interstitial H near the interface of SiO2 on Si(001) (model 2), 0.1 Å into the Si from interface 2, bonded to 2 Si at charge +1, bonded to 1 Si at charge -1 by TASK (remark: one site in one model; its depth differs with its charge; the same calculation in HSE06 missed its lab check) → trap energy E$_T$ − E$_V$ for the 0/-1 transition, referenced to the Si valence band 1.00 eV
interstitial H near the interface of Si3N4 on Si(111), 3.3 Å into the amorphous Si3N4 from interface 1, bonded to 1 N at charge +1, bonded to 1 Si at charge -1 by r2SCAN (remark: one site in one model; one charge is only metastable; the same calculation in HSE06 missed its lab check) → trap energy E$_T$ − E$_V$ for the +1/-1 transition, referenced to the Si valence band 0.90 eV